Calculated properties

Q: What does vdW-DF2 give for O2 adsorbed on Pt(111)-(2×2)-O with 0.25 ML O in fcc hollows (molecular adsorption, coverage 0.94 nm⁻²)?
A: The shortest bond from adsorbate O to surface Pt is 2.16 Å.

Task: estimate the DFT (r2SCAN) result for cubic platinum dialuminide [Fm-3m] (CaF2-type, under pure shear stress on (001) along [110]) (remark: past the first instability in r2SCAN).
Answer: stiffness of the softest long-wavelength acoustic wave (at 10.5% shear strain) 4.7 GPa, stiffness of the softest long-wavelength acoustic wave (at 14% shear strain) -0.2 GPa, stiffness of the softest long-wavelength acoustic wave (at 17.5% shear strain) -16.8 GPa, stiffness of the softest long-wavelength acoustic wave (at 28% shear strain) -16.7 GPa and stiffness of the softest long-wavelength acoustic wave (at 42% shear strain) -18.6 GPa

Q: What does LAK on r2SCAN geometries give for a Zn atom (neighbours O at 1.93, 1.94 and 2.01 Å; H at 1.68 Å; nearest metal Zn at 3.03 Å; 1.68 Å from the defect) at an O vacancy holding one H (charge +1; as H on metal; the missing O was bonded to 2 In and 2 Zn; nearest metals Zn at 1.9 Å, Zn at 1.9 Å, In at 2.1 Å, In at 2.5 Å and Zn at 3.7 Å) in amorphous phase of In-Ga-Zn-O with 3:1:1 cation stoichiometry (remark: such values missed their lab check; a learned potential made the glass)?
A: The quadrupole coupling C_Q of ⁶⁷Zn is -9.0 MHz and the field-gradient asymmetry η is 0.55.

Q: What does DFT (r2SCAN) give for Ti_In in zinc-blende indium phosphide (spin state with total moment 0 μB for defect charge +1 and 1 μB for defect charge 0)?
A: The mass-weighted displacement ΔQ between the charge states (+1/0) is 1.35 amu^½ Å and the largest displacement of an atom between the charge states (+1/0) is 0.05 Å.

Task: estimate the LDA on PBEsol geometries result for random substitution of tantalum by argon in cubic tantalum [Im-3m] (c = 6.0/100 per lattice site) (remark: many defects may have changed form on relaxing).
Answer: density of states at the Fermi level 1.1 states/(eV atom)

Q: What does DFT (r2SCAN) give for an O atom (bonded to 2 Ga and 1 Zn; 3.44 Å from the defect) at interstitial H (charge +1; as a hydroxyl; nearest metals Zn at 2.4 Å, Zn at 2.4 Å, Zn at 2.4 Å, Zn at 2.7 Å and Ga at 2.7 Å) in gallium zinc oxide (amorphous, 1 Ga per 1 Zn) (remark: not checked against measurements; a learned potential made the glass; without the cell's charged background, about 0.2 eV higher per unit of positive charge; with the core hole its sign may differ)?
A: The initial-state O 1s binding-energy shift (relative to its element's mean in the defect-free film) is 0.14 eV and the initial-state O 1s binding-energy shift (relative to the same atom without the defect) is 0.02 eV.

Q: What does DFT (r2SCAN) give for a Zn atom (bonded to 4 O at 1.89 to 2.02 Å) (the lower in coupling of 2 such) in gallium zinc oxide (amorphous, 1 Ga per 2 Zn) (defect-free, melt-quenched sample 7) (remark: such values missed their lab check; a learned potential made the glass)?
A: The quadrupole coupling C_Q of ⁶⁷Zn is -19.3 MHz and the field-gradient asymmetry η is 0.68.

Task: estimate the RPBE//rev-vdW-DF2 result for the reaction Ni(CH2CHCH2)(Cp)* → Ni(CH2CHCH2)* + (Cp)* on Ni/Si-terminated NiSi(111) precovered with 7.8 Ni per nm² (slab cell with a surface area of 1.16 nm²) (remark: only an estimate, as no saddle converged).
Answer: energy of the transition state relative to the gas-phase reactant -1.49 eV

Q: What does DD-r2SCAN give for Ga on Sn's site next to In on Sn's site in rutile SnO2 [P42/mnm] (in its lowest form at each charge) (remark: the pair may not be bound; not checked against measurements)?
A: The transition level above valence band (-1/-2) is 2.03 eV, the pressure coefficient of the transition level's height above the valence band (-1/-2) is 0 meV/GPa and the pressure coefficient of the transition level's depth below the conduction band (-1/-2) is 54 meV/GPa.

Task: estimate the HSE06 on r2SCAN geometries result for an O atom (bonded to 3 In and 1 Ga at 1.90 to 2.34 Å) in indium gallium oxide (amorphous, 3 In per 1 Ga) (defect-free, melt-quenched sample 8) (remark: such values missed their lab check; a learned potential made the glass).
Answer: quadrupole coupling C_Q of ¹⁷O -2.78 MHz

Task: estimate the optB88-vdW on rev-vdW-DF2 geometries result for an ordered monolayer of the phosphonic acid C7H9O3P (R-PO(OH)2 → RPO3H* + H*, R = benzyl, H* on a surface anion) on clean TiO2 anatase (101) (remark: this kind of calculation missed its lab check; at one density or more, protons moved, so the layer isn't quite the equation's product).
Answer: packing density with the lowest energy per molecule (out of 2.58, 3.45 and 5.17) 2.58 molecules/nm²

Task: estimate the HSE06//r2SCAN+rVV10 result for the reaction O(surface) + 1/2 S2(g) → S(surface) + 1/2 O2(g) on initially bare α-quartz SiO2(0001), closed by siloxane bridges, after replacing 7.0 O per nm² by S (1.44 nm² cell) (remark: not checked against measurements).
Answer: mean reaction energy (from zero up to this coverage) 2.92 eV

Task: estimate the ωB97M-V/SMD//B3LYP-D4 result for the second transition state of water-phase Si-N scission in the silicon nitride model Si(NHSiH3)2(NH2)-NHSiH3 by a HF/HCl etchant (3 further explicit waters, etchant at 1 mol/L, its parts already together, associative path; at this point: H transfer).
Answer: Si-N Wiberg bond order (bond to the leaving group) 0.78, intrinsic atomic orbital charge on the central Si 1.75 e and intrinsic atomic orbital charge on the leaving N -1.18 e

Task: estimate the DFT (r2SCAN) result for cubic barium fluoride [Fm-3m] (fluorite structure, uniaxial tension along [100], all other stress components relaxed).
Answer: volume change (at 1% tensile strain) 0.3 %, volume change (at 2.5% tensile strain) 0.9 %, volume change (at 5% tensile strain) 1.8 %, volume change (at 7.5% tensile strain) 2.6 %, volume change (at 10% tensile strain) 3.5 % and volume change (at 12.5% tensile strain) 4.5 %

Q: What does DD-PBE0 on HSE06 geometries give for La_Hf-Ti_Hf in hafnon (hafnium silicate) (charge +1, spin 1, about C1 symmetry, nucleus: O with 1 Si at 1.64 Å and 1 Hf at 2.07 Å, with the most spin)?
A: The isotropic ¹⁷O hyperfine coupling a is -30.2 MHz, the axial ¹⁷O hyperfine coupling b (A∥ = a + 2b) is -50.2 MHz, the quadrupole coupling eQVzz/h of ¹⁷O is -9.97 MHz and the net spin on the atom (in its Voronoi cell) is 0.612 electrons.

Q: What does r2SCAN+rVV10 give for single Se atom on free-standing 1L h-BN with a 21.8° 5–7 tilt grain boundary and B–B bonds (landed from the upper face, relaxed defect lacking up-down symmetry)?
A: The harmonic wavenumber of the guest with the sheet held still (highest mode) is 266 cm-1, the harmonic wavenumber of the guest with the sheet held still (2nd highest mode) is 184 cm-1 and the harmonic wavenumber of the guest with the sheet held still (3rd highest mode) is 124 cm-1.

Task: estimate the r2SCAN+rVV10//rev-vdW-DF2 result for the reaction AlH3(N(CH3)3)* → AlH3* + N(CH3)3* on Al/Cu-terminated θ-CuAl2(101) (remark: the same calculation in rev-vdW-DF2 missed its lab check; a bond is so stretched that an adsorbate may be little more than its pieces; the barrier may be far too high, as the path may not begin at the reactant's lowest pose; it probably has a faster way to split).
Answer: activation barrier from the adsorbed reactant 0.80 eV

Q: What does LAK on r2SCAN geometries give for an In atom (bonded to 6 O; to 5 O without the defect; 3.92 Å from the defect) at an O vacancy holding one H (charge -1; as H on metal; the missing O was bonded to 4 In; nearest metals In at 1.6 Å, In at 2.0 Å, In at 2.3 Å, In at 2.7 Å and In at 3.8 Å) in amorphous phase of In-Ga-Zn-O with 4:1:1 cation stoichiometry (remark: such values missed their lab check, which had only other elements; a learned potential made the glass; it may ionize in a larger cell; metals trap two of the electrons, and in HSE06 such forms are almost never as stable as charge +1)?
A: The quadrupole coupling C_Q of ¹¹⁵In is -226 MHz.

Q: What does ωB97M-V/SMD//B3LYP-D4 give for the aqueous cleavage of the Hf-O bond of Hf(OH)3-OTi(OH)3 (a cluster model of doped or mixed HfO2) by F⁻ (1 M etchant, 3 more waters treated explicitly, bond from the metal to the incoming group forms first) (remark: this method missed its lab check; includes the metal's uptake of water; the metal may hold too few waters; forms with a further bridge, which can be much lower, were left out)?
A: The Gibbs energy of the first transition state relative to the separated reactants (Hf-F forms, 25 °C) is -17.4 kJ/mol, the Gibbs energy of the intermediate relative to the separated reactants (with the bond whole and a new group other than water on the metal, 25 °C) is -76.6 kJ/mol, the Gibbs energy of the second transition state relative to the separated reactants (Hf-O breaks, 25 °C) is -16.0 kJ/mol and the Gibbs energy of the product complex relative to the separated reactants (25 °C) is -48.6 kJ/mol.

Task: estimate the ωB97M-V//ωB97X-D3(BJ) result for gaseous Hf(OMe)3(NMe3) (name: trimethoxo(trimethylamine)hafnium) (remark: not checked against measurements).
Answer: adiabatic ionization energy 3.80 eV

Q: What does DFT (r2SCAN) give for the (310) surface of Si [Fd-3m] (18.1 Å slab, with a stepped cut in a cell of 10.18 × 10.18 Å at 115°, on one of the slab's two faces, for the Si atom 0.55 Å below the outermost atom)?
A: The Bader charge is -0.24 e and the shortest Si-Si distance is 2.26 Å.

Task: estimate the HSE06 (relaxed in HSE06) result for molecular O2 at an interstitial site in a-In-Zn-O (In:Zn atomic ratio 2:1) (at a site beside a void where it rests at charge 0 as a triplet O2 molecule, with O–Zn at 2.45 Å and O–In at 2.59 Å) (remark: a learned potential made the glass; not checked against measurements, and a related check on crystals missed; one site in one model; includes a lasting rearrangement of the glass).
Answer: transition level below conduction band (-1/-2) -0.02 eV

Q: What does r2SCAN ΔSCF on r2SCAN+rVV10 geometries give for an O atom (in C5HF6O2; bonded to C, and to 2 Y of the surface) of reacted hexafluoroacetylacetone (enol) (split into C5HF6O2 (on Y) and H (on O)) on Y2O3(111) (bixbyite, clean surface) (surface concentration Γ = 0.52 nm⁻²) (remark: its lab check passed, but had no case like this; other products may be lower)?
A: The initial-state part of the O 1s shift (relative to the substrate's own line) is 3.02 eV.

Task: estimate the G0W0@ωB97X-D3(BJ)//ωB97X-D3(BJ) result for gaseous Ir(N2) (name: (dinitrogen)iridium) (remark: not checked against measurements).
Answer: binding energy of occupied level 7 (counted from the highest, with levels of like energy grouped) 16.4 eV, binding energy of occupied level 8 (counted from the highest, with levels of like energy grouped) 20.7 eV and binding energy of occupied level 9 (counted from the highest, with levels of like energy grouped) 34.3 eV

Task: estimate the DFT (r2SCAN) result for a Zn atom (bonded to 4 O; 3.75 Å from the defect) at interstitial H (charge -1; as a hydroxyl; nearest metals Zn at 2.3 Å, Zn at 2.3 Å, Ga at 2.4 Å, Zn at 2.4 Å and Zn at 2.6 Å) in gallium zinc oxide (amorphous, 1 Ga per 5 Zn) (remark: not checked against measurements; a learned potential made the glass; it may ionize in a larger cell; metals trap two of the electrons, and in HSE06 such forms are almost never as stable as charge +1; without the cell's charged background, about 0.2 eV higher per unit of positive charge; with the core hole its sign may differ).
Answer: initial-state Zn 1s binding-energy shift (relative to its element's mean in the defect-free film) 0.59 eV and initial-state Zn 1s binding-energy shift (relative to the same atom without the defect) -0.01 eV

Task: estimate the rev-vdW-DF2 result for cyclo[CCCH2CH2CH(O)CCH2CH] adsorbed on Ir(100) (remark: this method missed its lab check).
Answer: formation energy (against H2O(g), CH4(g) and H2(g)) 6.46 eV

Q: What does DFT (r2SCAN) give for 3C-SiC (F-43m) with S on 1.56% of the Si sites (7.6×10²⁰ cm⁻³) (periodic array of neutral dopants, at the undoped r2SCAN lattice, site symmetry -43m) (remark: the same calculation in HSE06 missed its lab check; another form is close in energy, and other methods may prefer it)?
A: The change from spin-orbit coupling in the optical effective mass (undoped host with as many electrons in rigid bands) is 0.0 %.

Task: estimate the harmonic transition-state theory on RPBE//rev-vdW-DF2 result for the dissociation step H2(a) → 2 H(a) on Rh(211) bearing an adlayer of 2.2 EtCp per square nanometre (slab cell with a surface area of 1.78 nm²) (remark: the layer rearranges into a higher form than its reference, and a lower one may exist; the search may have missed a lower arrangement of the layer).
Answer: log10 of the backward rate constant in s⁻¹ (300 °C, per site at unit coverages) 5.6 and log10 of the reaction probability per collision from the gas (300 °C, if the layer doesn't block it) -4.2

Q: What does rev-vdW-DF2 give for Ru(acac)2(CO)2 adsorbed on Al-terminated RuAl(100) precovered with 14.9 Al per nm² (1.61 nm² cell, acac: acetylacetonate) (remark: the program warned about an electronic state; an adsorbed state may be short-lived; the layer is metastable)?
A: The net Bader charge on the adsorbate is -3.20 e, the work function change on adsorption is -0.78 eV and the highest harmonic wavenumber of the adsorbate is 3103 cm-1.

Q: What does LAK on r2SCAN geometries give for a Zn atom (neighbours O at 1.99, 2.00 and 2.00 Å; H at 1.74 Å; nearest metal Zn at 2.91 Å; 1.74 Å from the defect) at an O vacancy holding one H (charge +1; as H on metal; the missing O was bonded to 2 In and 2 Zn; nearest metals Zn at 1.9 Å, In at 2.1 Å, In at 2.2 Å, Zn at 2.7 Å and Zn at 3.4 Å) in amorphous In-Zn oxide (In:Zn = 1:2) (remark: such values missed their lab check; a learned potential made the glass; includes a lasting rearrangement of the glass)?
A: The quadrupole coupling C_Q of ⁶⁷Zn is -15.3 MHz and the field-gradient asymmetry η is 0.77.

Q: What does DD-r2SCAN give for C_O in HZO [Pc] (at an O site coordinated by 2 Hf and 2 Zr (mean distance 2.19 Å), magnetic moment 1 μB in charge state +3 and 0 μB in charge state +2) (remark: it has rearranged away from the named sites; the host also self-traps holes; such values missed their lab check)?
A: The vertical emission energy if radiative (hole capture at charge +2) is 2.18 eV and the vertical photoionization energy (hole release from charge +3) is 4.50 eV.

Task: estimate the DFT (r2SCAN) result for an O atom (bonded to 4 In; 3.84 Å from the defect) at interstitial H (charge -1; as H on metal; nearest metals In at 1.8 Å, In at 1.9 Å, In at 2.1 Å, Zn at 3.1 Å and In at 3.4 Å) in amorphous In-Zn oxide (In:Zn = 5:1) (remark: such values missed their lab check; a learned potential made the glass; the structure isn't a minimum in HSE06; usually not the lowest form at this charge).
Answer: quadrupole coupling C_Q of ¹⁷O 3.32 MHz and field-gradient asymmetry η 0.15